First-principles data

1. BaMnFeP2 [I-4m2], Cl replacing P, site fraction 1/10: PBEsol substitutional energy 1.2 eV
2. GaAlAs2 [P-3m1], Si replacing Ga, site fraction 1/9: r2SCAN substitutional energy 0.6 eV
3. TiSn3SSe7 [P3m1], Sc replacing Ti, site fraction 1/4: r2SCAN+rVV10 (remark: doubtful) substitutional energy -0.9 eV
4. trirutile MgBi2O6, Ga replacing Mg, site fraction 1/4: MACE-MPA-0 (machine-learned potential) substitutional energy 0.9 eV
5. iron monosilicide [Pm-3m], Sn replacing Si, site fraction 1/16: PET-OMat-S (machine-learned potential) substitutional energy 3.0 eV
6. In2Ga5P2As5 [P1], Al replacing In (next to 4 As), site fraction 1/4: PET-MAD-S 1.6+D3(BJ) (machine-learned potential) substitutional energy -0.5 eV
7. Mn3Co4Si [I4/mmm], Zn replacing Mn (site 1 of 2), site fraction 1/12: PBEsol substitutional energy 0.3 eV
8. FeGa [R-3m], Mg replacing Fe (site 1 of 3), site fraction 1/13: MACE-MPA-0 (machine-learned potential) substitutional energy 1.3 eV
9. BaIn2O4 [P2_1/m], Si replacing In (site 1 of 2), site fraction 1/8: SOGGA (remark: doubtful: it includes the strain energy of another functional's geometry) substitutional energy -1.0 eV
10. Nb3TiC2Sn2 [P3m1], Al replacing Sn (next to 6 Nb and 6 Sn), site fraction 1/8: MACE-MPA-0 (machine-learned potential) substitutional energy -0.2 eV
11. Mn2Fe2Co [I4/mmm], vanadium replacing Mn, site fraction 1/10: PBEsol (remark: doubtful) substitutional energy -0.5 eV
12. CrMnIrSi [F-43m], Sn substituting for Si, 1 in 8: PBEsol (remark: doubtful) substitutional energy 2.0 eV
13. Cu2ZnSnO4 [C2/m], Ga replacing Zn, site fraction 1/4: SevenNet-l3i5 (machine-learned potential) substitutional energy -0.6 eV
14. WSe6ICl6 [P-1], P substituting for Se (site 3 of 3), 1 in 12: rVV10 substitutional energy 0.3 eV
15. AgCu2Al5 [Cm], Ge replacing Al (next to 3 Ag, 5 Al and 5 Cu), site fraction 1/15: LDA (remark: doubtful: it includes the strain energy of another functional's geometry) substitutional energy 0.7 eV
16. Mg2SiO4 [P-3m1], Mn substituting for Mg (site 1 of 2), 1 in 12: r2SCAN+rVV10 substitutional energy 2.1 eV